Computed values

ordered ZnSiAs1.5P0.5 (C2)
functional: GGA-PBEsol
G_VRH: 46.84 GPa
E_Hill: 117.4 GPa
mixing energy relative to ZnSiP2 and ZnSiAs2 in the I-42d structure: 3.557 meV/atom
Poisson's ratio from the Hill-averaged bulk and shear moduli: 0.254
polycrystalline longitudinal sound velocity: 5.649 km s⁻¹
shear sound speed (polycrystalline): 3.246 km s⁻¹

Cd3Zn3STe5 (P1)
functional: r²SCAN
theoretical maximum bandgap in the neighbourhood of the Fermi energy: 1.092 eV
theoretical electronic gap between occupied and empty levels: 1.092 eV